{"compound": "bare Ni(111) substrate", "system": "ordered monolayer of the thiol C12H26S (R-SH → RS* + ½ H2, R = dodecyl), coverage 3.85 molecules nm⁻², 1 per surface cell", "method": "rev-vdW-DF2", "remark": "not checked against measurements; uncertain by about 0.2 μB", "change in the ferromagnetic slab's spin moment on coating [μB per molecule]": -0.5}